First-principles data

1. gas-phase reaction GeH₃I + HI → GeH₂I₂ + H₂: ωB97X-D3(BJ) Ge–H bond distance (reacting bond, first reactant) 1.53 angstrom, MBO of the reacting Ge–H bond in reactant 1 0.95, Hirshfeld stockholder charge of the first reactant's germanium atom 0.27 e, length of the reacting H–I bond in the second reactant 1.61 angstrom, second-reactant Mayer bond order for the H–I bond that undergoes reaction 0.99